First-principles data

second transition state in the aqueous cleavage of the Si-P bond of SiH2(OH)-PH2 (a cluster model of phosphorus-doped silicon) by HF2⁻, 3 further explicit waters, etchant at 1 mol/L, associative path; at this point: Si-P breaks and H transfer
functional: B3LYP-D4/C-PCM
Si-P distance (bond to the leaving group): 2.572 Å
magnitude of the imaginary frequency: 382 cm-1

complexation reaction [Si(OH)4] + HF ⇌ [SiF(OH)3] + H2O in aqueous medium
functional: ωB97M-V/C-PCM//B3LYP-D4 with no outer waters
remark: not checked against measurements, and ωB97M-V/SMD's mean absolute error on binding constants is 8.1 log units
log10 of the equilibrium constant at 25 °C: 6.2

oxygen vacancy point defect in non-crystalline Ga2O3, number of atoms: 180, sample index: 1
functional: DD-PBE0
remark: a learned potential made the glass; not checked against measurements
transition level below conduction band (+2/0, between each charge's most stable site): 0.79 eV

HfCl2⁻ formation from gaseous HfCl2(NH3) by electron-induced dipolar dissociation with loss of NH3⁺
functional: CCSD(T)//ωB97X-D3(BJ)
remark: not checked against measurements
thermochemical threshold energy at 0 K: 9.56 eV

N2H4 on α-cristobalite SiO2(101) with 2.4 trimethylsiloxy and 2.4 OH groups per nm², intact molecule, surface coverage 0.61 nm^-2
functional: r²SCAN+rVV10
remark: not checked against measurements; one of several forms of this termination
adsorption energy (negative if bound): -0.90 eV

gas-phase reaction HF + cyclo[OSiH2OSiH2OSiH2OSiH2] → HOSiH2OSiH2OSiH2OSiH2F, second reactant: a molecular model of a siloxane ring of four Si; surface modeled: silica
functional: PBE0-D3(BJ)//ωB97X-D3(BJ)
remark: not checked against measurements
activation enthalpy at 298 K (from separated reactants, singlet path): 61.3 kJ/mol

InMg (space group P4/mmm), (001)-oriented single crystal, current in the (001) plane at 90° to [100], completely diffuse boundary scattering at the surfaces
functional: r²SCAN + a Boltzmann size-effect model
remark: not checked against measurements; its bulk resistivity comes from a calculation that missed its lab check
thin-film resistivity at 295 K (5 nm thick): 10.3 μΩ cm
thin-film resistivity at 295 K (10 nm thick): 7.72 μΩ cm
thin-film resistivity at 295 K (20 nm thick): 6.36 μΩ cm

gas-phase dissociation TiCl4(OMe2)⁺ → TiCl3(OMe2)⁺ + Cl
functional: ωB97M-V//ωB97X-D3(BJ)
remark: not checked against measurements
dissociation energy at 0 K: 0.59 eV